When LiBi6Se8 (space group R-3) is calculated with DFT (PBEsol), the density of states within about 0.4 eV of the Fermi level is 0.413 states/eV per atom.
When WTi2VO8 (space group C222) (uniaxial [010] strain of +2.4%) is calculated with SCAN, the density of states within about 0.4 eV of the Fermi level is 0.367 states/eV per atom, the spin polarisation near the Fermi level is 65.58 % and the largest spin moment on one atom is 1.967 μB.
We ran DFT-LDA on In6N5P (space group P3m1) and found that its density of states within about 0.4 eV of the Fermi level is 0.069 states/eV per atom.
We ran DFT (r2SCAN) on Ag3CuAl8 (space group C222) ((001) plane strained biaxially by +1.6%, remaining dimensions unchanged) (remark: doubtful) and found that its density of states within about 0.4 eV of the Fermi level is 0.307 states/eV per atom and its energy relative to the unstrained cell is 5.615 meV/atom.